Computed values

## Sn4Si4C5Ge3 [Pm], -2.25% biaxial strain in the (100) plane, other dimensions held
r2SCAN results
mean distance to the nearest neighbour: 2.052 Å
shortest distance from Si to its first shell of neighbours: 1.864 Å
longest distance from Si to its first shell of neighbours: 2.007 Å

## Ni2GeSi [Pmc21], -1.5% biaxial strain in the (100) plane, other dimensions held
PBE results
mean distance to the nearest neighbour: 2.301 Å
shortest distance from Si to its first shell of neighbours: 2.275 Å
longest distance from Si to its first shell of neighbours: 2.754 Å